Computed values

PET-OMat-S (machine-learned potential) gives the rubidium manganese selenide Rb<sub>2</sub>MnSe<sub>2</sub> (Ibam) (+2.4% biaxial strain in the (100) plane) an energy relative to the unstrained cell of 3.867 meV/atom and a mean in-plane stress, positive in tension of 0.734 GPa. GGA-PBE predicts that tetragonal TiPbO<sub>3</sub> (-1% biaxial strain in the (001) plane) has an energy relative to the unstrained cell of 1.439 meV/atom and a mean in-plane stress, positive in tension of -1.660 GPa. r²SCAN gives the zirconium titanium silicide ZrTiSi<sub>2</sub> (Pmn2<sub>1</sub>) (-4.5% uniaxial strain along [010], other dimensions held) an energy relative to the unstrained cell of 27.02 meV/atom and a uniaxial stress, positive in tension of -12.03 GPa. r²SCAN predicts that the strontium tin arsenide SrSn<sub>2</sub>As<sub>2</sub> (R-3m) (+1.6% biaxial strain in the (0001) plane) has an energy relative to the unstrained cell of 4.648 meV/atom and a mean in-plane stress, positive in tension of 1.671 GPa. PET-OMat-S (machine-learned potential) gives a sheet of Bi<sub>2</sub>SbAsSe<sub>3</sub>Te<sub>3</sub> (-1% biaxial strain in its plane) an energy relative to the unstrained cell of 1.332 meV/atom and a mean in-plane stress, positive in tension of -0.705 N/m. GGA-PBE predicts that rutile-type IrO<sub>2</sub> (+2% uniaxial strain along [001]) (remark: doubtful) has an energy relative to the unstrained cell of 6.549 meV/atom. SevenNet-0 (machine-learned potential) gives the zirconium titanium nitride Zr<sub>2</sub>TiN<sub>3</sub> (P2<sub>1</sub>/m) (-1% biaxial strain in the (010) plane) an energy relative to the unstrained cell of 2.907 meV/atom and a mean in-plane stress, positive in tension of -4.060 GPa. MACE-MPA-0 (machine-learned potential) gives Ti<sub>2</sub>CSi (R-3m) (+0.75% biaxial strain in the (10-10) plane) an energy relative to the unstrained cell of 1.142 meV/atom and a mean in-plane stress, positive in tension of 1.852 GPa. PET-OMat-S (machine-learned potential) predicts that the barium mercury copper oxide Ba<sub>2</sub>HgCuO<sub>4</sub> (P4/mmm) (+1.6% biaxial strain in the (100) plane) has an energy relative to the unstrained cell of 3.560 meV/atom and a mean in-plane stress, positive in tension of 1.871 GPa. CHGNet 0.3.0+D3(BJ) (machine-learned potential) predicts that the hafnium sulfide HfS<sub>3</sub> (P2<sub>1</sub>/m) (-2% uniaxial strain along [001]) has an energy relative to the unstrained cell of 0.839 meV/atom and a uniaxial stress, positive in tension of -0.609 GPa. GFN1-xTB (tight binding) predicts that SiGe3 (P-4m2) (-3% biaxial strain in the (001) plane) has an energy relative to the unstrained cell of 15.83 meV/atom and a mean in-plane stress, positive in tension of -3.604 GPa. MACE-MPA-0 (machine-learned potential) predicts that ZnBeSeTe (P3m1) (+3% biaxial strain in the (0001) plane, other dimensions held) has an energy relative to the unstrained cell of 16.76 meV/atom and a mean in-plane stress, positive in tension of 3.639 GPa.